Simulation summary

Calculations on PbMgFeH6 (lead magnesium iron hydride) (F-43m) with PBEsol yield a volumetric mass density of 5.918 g/cm^3, a mean nearest-neighbor separation of 1.778 Å, a length of lattice vector a of 6.906 Å and a ⟨dNN⟩ (Pb site, 12-fold coordination) of 2.446 Å.
Calculations on CrLa2N2O2 (P-6m2) (pressurized to 3 GPa) with MS2 yield a total magnetic moment per atom of 0.29 Bohr magnetons per atom.
Calculations on O7ScSi2Y (C2) (+2% equibiaxial strain in (010)) with GW (G0W0 from PBEsol) yield a theoretical band gap of 7.17 eV.
With PW91, we obtain for a two-dimensional (2D) nanosheet of SnPtS4 (tin platinum sulfide) (biaxially strained in plane by +1%) a theoretical minimum vertical band gap of 1.717 eV.
With r2SCAN, we obtain for HfSSe (Cm) a theoretical band gap of 1.06 eV.
Calculations on Na4RuPtSb4 (sodium ruthenium platinum antimonide) (C2/m) with PBE yield a bulk modulus K of 30 GPa.
Calculations on marcasite-type osmium diantimonide (uniaxial strain ε = +2% along [100]) with PBEsol (remark: doubtful: the gap is so narrow that the bands may be inverted) yield a mh* (harmonic average over directions) of 0.414 mₑ.
Calculations on CaMnN2 (P63/mmc) (no spin) with PBEsol (remark: doubtful: it includes the strain energy of another functional's geometry) yield an energy relative to the FM-initialized state of 630.4 meV per Mn atom.
Calculations on Ge2N8Si3Sn (Pm) (pressurized to 15 GPa) with LDA yield a conduction-band effective mass of 0.49 mₑ.
With SCAN, we obtain for BCCo (P-6m2) a total magnetic moment per atom of 0.62 Bohr magnetons per atom.
With PBEsol, we obtain for HfNbTi2O8 (hafnium niobium titanium oxide) (Cmm2) (uniaxial strain ε = +2% along [100]) a total magnetic moment per atom of 0.06 Bohr magnetons per atom.
Calculations on Hg2Mg3S2Se3 (R3m) with PBEsol yield a formation energy from the elements of -0.83 eV per atom.
With PBEsol, we obtain for the Ti-Pd-Zn compound Ti2PdZn (P4/mmm) a volumetric mass density of 7.356 g/cm^3, a mean nearest-neighbor separation of 2.695 Å, a length of lattice vector a of 3.188 Å, a c lattice constant of 5.940 Å and a ⟨dNN⟩ (Pd site, 14-fold coordination) of 2.884 Å.
Calculations on Al3As2P (P3m1) with PBE yield a conduction-band effective mass of 0.32 mₑ.
Calculations on GeS2Se6Sn3 (P-3m1) (+0.8% equibiaxial strain in (0001)) with LDA yield an elastic strain energy of 0.983 meV/atom and an average in-plane normal stress (+ tensile, − compressive) of 0.837 GPa.
With PBE, we obtain for rock-salt strontium telluride an εs of 11.9.
Calculations on double perovskite barium yttrium tantalate (Fm-3m) (pressurized to 2.5 GPa) with r2SCAN yield a volume of 14.9 Å^3/atom.
With PBE, we obtain for the Mn-Pt-Ni compound MnPtNi2 (Pmm2) a formation energy from the elements of -0.22 eV per atom.
Calculations on hafnium titanate (P-421m) (uniaxial strain ε = +0.5% along [100]) with PET-OMAD-S (machine-learned potential) yield a volume of 11.3 Å^3/atom.
With AM05, we obtain for ruthenium metal (Fm-3m) a near-Fermi-level density of states (DOS, window half-width ≈ 0.2 eV) of 1.039 states/eV per atom, a mean carrier speed at the Fermi energy of 6.962 10⁵ m/s, a Voigt–Reuss–Hill shear modulus of 204.1 GPa, a polycrystalline Young's modulus (Hill) of 511.9 GPa, a stiffness matrix element C11 of 522.8 GPa and a stiffness matrix element C12 of 259.2 GPa. As measured, Ru (P63/mmc) has a shear modulus of 172 GPa. As measured, Ru (cph, P63/mmc) has a Young's modulus of 417 GPa.
Calculations on KYNiO3 (potassium yttrium nickel oxide) (Imm2) with BLYP yield a theoretical minimum vertical band gap of 0.429 eV.
With r2SCAN, we obtain for the Sr-Al compound SrAl4 (I4/mmm) (+1.6% equibiaxial strain in (100)) a near-Fermi-level density of states (DOS, window half-width ≈ 0.2 eV) of 0.243 states/eV per atom, an elastic strain energy of 3.861 meV/atom and an average in-plane normal stress (+ tensile, − compressive) of 1.709 GPa.
With PET-OMAD-S (machine-learned potential), we obtain for TlGaBiI (thallium gallium bismuth iodide) (P63mc) a volume of 36.3 Å^3/atom.
Calculations on ClFSr (F-43m) with LDA yield a length of lattice vector a of 6.346 Å, a volumetric mass density of 3.692 g/cm^3 and a mean nearest-neighbor separation of 2.748 Å.
Calculations on SnPbGe2 (tin lead germanide) (P-4m2) (uniaxial strain ε = -3% along [001]) with PBEsol yield a theoretical band gap of 0.00 eV.
With LDA, we obtain for Mo2S3Se5W2 (Pm) (remark: doubtful) a conduction-band effective mass of 0.60 mₑ.
With r2SCAN+rVV10, we obtain for HZO (I41/a) (remark: doubtful: it includes the strain energy of another functional's geometry) a ΔE relative to Pmmn of -0.43 meV/atom.
With PBEsol, we obtain for barium iron tantalate (P4/mmm) (pressurized to 3 GPa) a total magnetic moment per atom of 0.37 Bohr magnetons per atom.
Calculations on a two-dimensional (2D) nanosheet of platinum ditelluride with optB88-vdW yield a theoretical band gap of 0.68 eV.
Calculations on Ta5TiC6 (tantalum titanium carbide) (Cmmm) with PBEsol yield a formation energy from the elements of -0.75 eV per atom.
With PBE, we obtain for BaZrTe3 (P63/mmc) a volume of 34.9 Å^3/atom.
With HSE06@PBE, we obtain for Li6Hf2S7 (lithium hafnium sulfide) (C2/c) a theoretical minimum vertical band gap of 2.993 eV.